Calculated properties

1. free-standing (011) slab of polar orthorhombic (Pca21) ZrO2 with 8 cation layers, bulk P along [001], NH3 surface density of 1 per 38 Å² on each of the two faces: one-shot HSE06 on r²SCAN+rVV10 orbitals and geometries (remark: not checked against measurements; includes the effect of the field from its faces' net charge; it may have no barrier to the lower form; rough, as the bare film leaves this phase; only metastable) energy change from the bare film (per NH3 taken up, negative if favorable) -0.140 eV